Simulation summary

Task: estimate the result of a mean-field microkinetic model on r2SCAN+rVV10//rev-vdW-DF2 (worse than guessing on published processes) for thermal ALD of Ru on Ru(10-11) from Ru(chd)(CO)3, then H2O (doses: 10 Pa for 2 s then 100 Pa for 10 s, with 5 s purges, chd: 1,3-cyclohexadiene) (remark: this model missed its lab check; the precursor already loosens a ligand as it lands; the model has no sink for the precursor's carbon, so any that stays limits growth; no sign that the precursor is stable).
Answer: highest temperature of the ALD window (scanned from 50 to 400 °C) 100 °C